Simulation summary

[PBEsol+DMFT] ordered Hf0.5Ti0.5N (space group #141), in the HfZrN2 lattice: largest lasting moment of a d shell in the paramagnet = 0.219 μB, largest instantaneous moment of a d shell = 1.484 μB, mass enhancement of the quasiparticles = 1.266
[HISS] cesium scandium sulfide CsScS2 (space group #194), -3% axial strain in the [1-100] direction: lowest optical phonon at the zone centre (negative if imaginary) = 49.02 cm⁻¹